Crystal & System & Theory & Calculated band gap [eV] \\
\hline
As$_{2}$Te$_{3}$ & two-dimensional (2D) nanosheet, uniaxial strain of -0.75% parallel to the shortest primitive vector & GGA-PBEsol & 0.65 \\